[LDA] trigonal YMoSe3 (space group #156), uniaxial [11-20] strain of +0.75%: average DOS within approximately ±0.2 eV of the Fermi level = 0.885 states/eV per atom, highest spin magnetic moment among all atomic sites = 0.000 Bohr magnetons
[PBEsol] orthorhombic Mo3B (space group #63): formation energy from the elements = -0.2 eV atom⁻¹
[RPBE] Au5Sn (space group R32), +1% uniaxial strain along [11-20]: average DOS within approximately ±0.2 eV of the Fermi level = 0.281 states/eV per atom
[r²SCAN+D3(BJ)] orthorhombic AlB5As6 (space group #38) (remark: doubtful: it includes the strain energy of another functional's geometry): formation energy from the elements = 0.4 eV atom⁻¹
[PW91] cubic Mn4N (space group #221) (remark: doubtful): magnetization M = 0.3 μB per atom [expt.: saturation moment per atom = 0.228 μB (ε, 77 K, magnetic measurement)]
[r²SCAN] InGaAlN3 (space group P63mc): cell length a = 3.266 Å, c = 16.10 Å, D_calc = 5.661 g/cm^3, mean nearest-neighbour distance = 1.943 Å
[r²SCAN] cubic SrPbCrNbO6 (space group #216): highest spin magnetic moment among all atomic sites = 2.765 Bohr magnetons
[PBE+D3(BJ)] NbReSe2Te2 (space group P3m1) (remark: doubtful): highest spin magnetic moment among all atomic sites = 0.128 Bohr magnetons
[PBE] trigonal Ca2NH (space group #164): B0 = 48 GPa
[PBEsol] orthorhombic Ca2In2O5 (space group #25) (remark: without LO-TO splitting): top zone-centre optical mode = 712 cm^-1
[LDA] Sn2S3Se, sheet, +1.5% uniaxial strain along a shortest lattice vector: total energy per atom referenced to zero strain = 1.927 meV/atom, uniaxial stress (tension positive) = 1.047 N/m
[MACE-MPA-0 (machine-learned potential)] WVN2 (space group P3m1): formation energy from the elements = -0.5 eV atom⁻¹